Calculations on LaLuAl2O6 (space group Imm2) with PBEsol yield a mean distance from Lu to its 12 nearest neighbours of 2.649 Å.